Computed values

Formula  Space group  System  Method  Computed energy band gap [eV]
NbCoP  P-62m  (10-10) surface, 15.6 Å film  HSE06 hybrid DFT  0.00
YSeO₃F  No. 11  -  HISS  6.29
TaNb11  -  (001) film, about 15 Å thick, with Cr for the outermost Nb  HSEsol  0.00
EuIn₄  -  (110) slab, t ≈ 9 Å, outermost In atoms replaced with Mg  HSE06 hybrid DFT  0.00
MgHfPtPd  No. 216  -  HSE06 hybrid DFT  0.00
Ba2AuCu  R3m  (11-20) surface, 6.8 Å film  r2SCAN+D4  0.00
ZrPd₅In₄  No. 123  (101)-oriented surface, 13.0-Å-thick slab  HSE12s  0.00
Hf₄C₃N  No. 123  -  HSE06 hybrid DFT  0.00
Sc₂As  No. 189  (101̄0)-oriented surface, 6.3-Å-thick slab  HSE06 hybrid DFT  0.00
Cs2TcBr6  Fm-3m  (110) surface, 3.7 Å film  r2SCAN meta-GGA  0.00
ZrCoSi  No. 129  (100)-oriented surface, 9.3-Å-thick slab  r2SCAN meta-GGA  0.00
CoNiSi  No. 62  (110)-oriented surface, 8.8-Å-thick slab  HSE03  0.00